First-principles data

Sc2Ag2In (P4/mbm) by r²SCAN -> states at the Fermi level 0.63 per eV per atom
MgPd8Cu2 (C2/m) by r²SCAN -> states at the Fermi level 0.96 per eV per atom
Ca$_{2}$TiPt$_{4}$Ga$_{3}$ (P-4m2, no. 115) by r²SCAN -> states at the Fermi level 0.46 per eV per atom
ordered Hf$_{0.75}$Zr$_{0.25}$Pd$_{3}$ (P4/mmm, no. 123) by r²SCAN -> states at the Fermi level 0.18 per eV per atom
Hf$_{2}$Ir$_{3}$Si (R-3m, no. 166) by r²SCAN -> states at the Fermi level 0.44 per eV per atom
Cs$_{3}$Pb$_{4}$F$_{12}$ (Im-3m, no. 229) by r²SCAN -> states at the Fermi level 0.15 per eV per atom
Ca2MnPd4As3 (P-4m2) by r²SCAN -> states at the Fermi level 0.50 per eV per atom
Y5Bi4P (I4/m) by r2SCAN+rVV10 -> states at the Fermi level 0.13 per eV per atom